First-principles data

Formula  Space group  Functional  Remark  Result
In₃GaAlP₅  Imm2  LAK  -  theoretical lowest direct band-gap energy E$_{dir}$ 2.050 eV
Y$_{2}$CN$_{2}$O$_{2}$  P6$_{3}$/mmc  revTPSS  doubtful: it includes the strain energy of another functional's geometry  E$_{form}$ -2.23 eV per atom